- NiSi (nickel monosilicide) [Pnma, orthorhombic], vacancy-mediated antimony diffusion, Si-site species + V_Si pair, cell setting with b < a < c: RPBE on r2SCAN geometries (remark: not checked against measurements; an upper bound; activation energies built on it missed their lab check) migration barrier (along [010]) 1.39 eV, upper bound on the migration barrier (in all three dimensions) 1.74 eV, top of the highest hop in which the guest moves (above the lowest guest-vacancy pair) 0.72 eV